Crystal	System	Functional	Bader charge of the Ni atom [e]	Total Bader charge of the ligands [e]	Outward displacement of the Ni atom [Å]	Length of the Ni atom's shortest bond to the surface [Å]	Number of the Ni atom's remaining bonds to the surface
(101̄4) facet of NiCl₂	top Ni atom (originally bonded to 5 Cl) carrying 2 OiPr (the surface has 2 Cl fewer), 1.44 nm² slab cell	r2SCAN+rVV10	1.19	-1.16	0.04	2.32	3